Simulation summary

When Na on Mg's site next to interstitial H in MgO (Fm-3m) (charge -1, spin 1/2, about C3v symmetry, nucleus: H with 1 Na at 1.84 Å, 3 Mg at 1.86 Å and 4 O at 1.95 to 2.00 Å, part of the defect and with the most spin) is calculated with DFT-HSE06 (remark: this charge is never the stable one), the smallest-magnitude principal value of the ¹H hyperfine tensor is 1246 MHz, the ¹H principal hyperfine coupling constant (intermediate in magnitude) is 1247 MHz and the ¹H principal hyperfine coupling constant (largest in magnitude) is 1247 MHz.
When the complex formed by a H interstitial and a substitutional Sn atom in Ge (germanium) (at the measured lattice, charge 0, spin 1/2, about C3v symmetry, nucleus: H with 1 Ge at 1.64 Å, part of the defect, 4.48 Å from the atom with the most spin) is calculated with DFT-HSE06 (remark: this charge is never the stable one; sensitive to the k-mesh), the smallest-magnitude principal value of the ¹H hyperfine tensor is 304 MHz, the ¹H principal hyperfine coupling constant (intermediate in magnitude) is 305 MHz and the ¹H principal hyperfine coupling constant (largest in magnitude) is 305 MHz.
When Ag on Si's site next to interstitial H in diamond cubic Si (Fd-3m) (charge 0, spin 1, about C3v symmetry, nucleus: H with 1 Si at 1.49 Å and 1 Ag at 1.96 Å, part of the defect, 3.16 Å from the atom with the most spin) is calculated with DFT-HSE06 (remark: not fully relaxed), the smallest-magnitude principal value of the ¹H hyperfine tensor is -0.45 MHz, the ¹H principal hyperfine coupling constant (intermediate in magnitude) is -0.45 MHz and the ¹H principal hyperfine coupling constant (largest in magnitude) is 1.29 MHz.
When the complex formed by a H interstitial and Hf incorporated on the Al sublattice in AlN (aluminum nitride) (charge +1, spin 1/2, about Cs symmetry, nucleus: H with 2 Al at 2.00 to 2.01 Å, 4 N at 2.04 to 2.29 Å and 1 Hf at 2.08 Å, part of the defect and with the most spin) is calculated with DFT-HSE06 (remark: this charge is never the stable one), the smallest-magnitude principal value of the ¹H hyperfine tensor is 1028 MHz, the ¹H principal hyperfine coupling constant (intermediate in magnitude) is 1029 MHz and the ¹H principal hyperfine coupling constant (largest in magnitude) is 1041 MHz.